Q: What does DFT-PBE give for barium strontium hafnium oxide (BaSrHf2O6) (Fm-3m) (+1% (111) biaxial strain, out-of-plane dimension fixed)?
A: The mean distance to the nearest neighbour is 2.279 Å, the shortest distance from Hf to its first shell of neighbours is 2.107 Å and the longest distance from Hf to its first shell of neighbours is 2.107 Å.

Task: estimate the DFT-PBE result for manganese nickel phosphide (MnNiP2) (P-3m1) (lattice fixed to that of MnNiAs2).
Answer: mean distance to the nearest neighbour 2.450 Å and mean distance from the P site to its 6 nearest neighbours 2.467 Å

Task: estimate the DFT-PBEsol result for NbWGe2Si2 (Cm) (+2% biaxial strain in the (001) plane, other dimensions held).
Answer: mean distance to the nearest neighbour 2.686 Å, shortest distance from Nb to its first shell of neighbours 2.699 Å and longest distance from Nb to its first shell of neighbours 2.829 Å

Q: What does DFT-PBE give for BaSbCl (Cc) (+1.5% strain along [010], no Poisson relaxation)?
A: The mean distance to the nearest neighbour is 2.991 Å, the shortest distance from Ba to its first shell of neighbours is 3.319 Å and the longest distance from Ba to its first shell of neighbours is 3.840 Å.

Q: What does DFT-PBE give for cesium lead chloride (Cs4PbCl6) (R-3c) (-2.4% (11-20) biaxial strain, out-of-plane dimension fixed)?
A: The mean distance to the nearest neighbour is 3.125 Å, the shortest distance from Pb to its first shell of neighbours is 2.905 Å and the longest distance from Pb to its first shell of neighbours is 2.917 Å.

Q: What does DFT-PBEsol give for Ca2AgSn (Amm2) (-2.4% uniaxial strain along [001], other dimensions held)?
A: The mean distance to the nearest neighbour is 3.058 Å, the shortest distance from Sn to its first shell of neighbours is 2.947 Å and the longest distance from Sn to its first shell of neighbours is 3.185 Å.

Task: estimate the DFT-PBE result for MnGeO4 (Cmmm) (+4.5% shear strain between [001] and [010]).
Answer: mean distance to the nearest neighbour 1.882 Å, shortest distance from O to its first shell of neighbours 1.872 Å and longest distance from O to its first shell of neighbours 1.955 Å

Q: What does DFT-PBEsol give for InGaPSb (R3m) (+3% strain along [11-20], no Poisson relaxation)?
A: The mean distance to the nearest neighbour is 2.562 Å, the shortest distance from Ga to its first shell of neighbours is 2.518 Å and the longest distance from Ga to its first shell of neighbours is 2.663 Å.

Task: estimate the DFT-PBEsol result for nickel aluminum germanide (Ni7Al2Ge2) (P-6m2) (-2.25% (0001) biaxial strain, out-of-plane dimension fixed).
Answer: mean distance to the nearest neighbour 2.321 Å, shortest distance from Ni to its first shell of neighbours 2.221 Å and longest distance from Ni to its first shell of neighbours 2.621 Å

Task: estimate the DFT-PBE result for Hf2PbC MAX phase (lattice fixed to that of Hf2InC).
Answer: mean distance to the nearest neighbour 2.495 Å and mean distance from the Pb site to its 12 nearest neighbours 3.240 Å

Q: What does DFT-r2SCAN give for InGaNAs (P3m1) (+1% (11-20) biaxial strain, out-of-plane dimension fixed)?
A: The mean distance to the nearest neighbour is 2.148 Å, the shortest distance from As to its first shell of neighbours is 2.395 Å and the longest distance from As to its first shell of neighbours is 2.672 Å.

Q: What does DFT-r2SCAN give for NaMgPO3 (C2/c) (lattice fixed to that of NaMgBO3)?
A: The mean distance to the nearest neighbour is 1.721 Å and the mean distance from the P site to its 3 nearest neighbours is 1.554 Å.

Task: estimate the DFT-PBE result for cadmium lead oxide (CdPbO2) (P4/mmm) (lattice fixed to that of CdHgO2).
Answer: mean distance to the nearest neighbour 2.420 Å and mean distance from the Pb site to its 6 nearest neighbours 2.425 Å

Q: What does DFT-PBEsol give for potassium tungsten silver iodide (K2WAgI6) (Fm-3m) (lattice fixed to that of K2WAgBr6)?
A: The mean distance to the nearest neighbour is 2.842 Å and the mean distance from the I site to its 2 nearest neighbours is 2.642 Å.

Task: estimate the DFT-PBE result for an atomically thin sheet of niobium tin sulfide (NbSnS4).
Answer: mean distance to the nearest neighbour 2.516 Å, height between the outermost atoms 3.188 Å, lattice constant a 3.509 Å, lattice constant b 6.207 Å and mean distance from the Sn site to its 6 nearest neighbours 2.679 Å

Q: What does PBE+D3(BJ) give for Zr2Pt2SSe7 (P3m1) (lattice fixed to that of Ti2Pt2SSe7)?
A: The mean distance to the nearest neighbour is 2.554 Å and the mean distance from the Zr site to its 6 nearest neighbours is 2.633 Å.

Q: What does DFT-PBEsol give for Ga4AsSb3 (P-43m) (lattice fixed to that of Ga4PSb3)?
A: The mean distance to the nearest neighbour is 2.526 Å and the mean distance from the As site to its 4 nearest neighbours is 2.479 Å.

Task: estimate the DFT-PBEsol result for L10 PtFe (P4/mmm) (-4.5% biaxial strain in the (110) plane, other dimensions held) (remark: not the ground state).
Answer: mean distance to the nearest neighbour 2.523 Å, shortest distance from Fe to its first shell of neighbours 2.523 Å and longest distance from Fe to its first shell of neighbours 2.640 Å

Q: What does PBE+D3(BJ) give for copper gallium sulfide (CuGaS2) (P4/mmm) (-2.4% strain along [001], no Poisson relaxation)?
A: The mean distance to the nearest neighbour is 2.410 Å, the shortest distance from Cu to its first shell of neighbours is 2.410 Å and the longest distance from Cu to its first shell of neighbours is 2.507 Å.

Task: estimate the DFT-PBEsol result for LaYB6C6 (R3m) (+2% (0001) biaxial strain, out-of-plane dimension fixed).
Answer: mean distance to the nearest neighbour 1.684 Å, shortest distance from C to its first shell of neighbours 1.530 Å and longest distance from C to its first shell of neighbours 1.624 Å

Q: What does DFT-r2SCAN give for chromium oxide (CrO) (P42/mmc) (+1.6% (001) biaxial strain, out-of-plane dimension fixed)?
A: The mean distance to the nearest neighbour is 2.008 Å, the shortest distance from Cr to its first shell of neighbours is 2.008 Å and the longest distance from Cr to its first shell of neighbours is 2.008 Å.

Q: What does PBE+D3(BJ) give for titanium molybdenum selenide (TiMoSe4) (P-6m2) (+1.5% [0001]/[11-20] shear strain)?
A: The mean distance to the nearest neighbour is 2.537 Å, the shortest distance from Ti to its first shell of neighbours is 2.533 Å and the longest distance from Ti to its first shell of neighbours is 2.543 Å.

Q: What does DFT-PBEsol give for the Ta-Ni-Ga compound TaNiGa2 (I4/mmm) (lattice fixed to that of TaNiAl2)?
A: The mean distance to the nearest neighbour is 2.722 Å and the mean distance from the Ga site to its 12 nearest neighbours is 2.735 Å.

Q: What does DFT-PBEsol give for MoSiC2 (P-4m2) (+3% (001) biaxial strain, out-of-plane dimension fixed)?
A: The mean distance to the nearest neighbour is 1.976 Å, the shortest distance from Mo to its first shell of neighbours is 2.051 Å and the longest distance from Mo to its first shell of neighbours is 2.051 Å.